Simulation summary

| Compound | Space group | Case | Method | ⟨d_NN⟩ [Å] | Slab thickness between the outermost nuclei [Å] | min. internuclear distance [Å] |
|---|---|---|---|---|---|---|
| monoclinic Cd2OS(0 1 0) surface | Cm, No. 8 | thickness t = 7.7 Å | HSE | 2.212 | 6.738 | 2.059 |
| tetragonal Zr4ZnSb(1 0 1) surface | P4/mcc, No. 124 | thickness t = 4.3 Å | r²SCAN | 2.822 | 3.363 | 2.677 |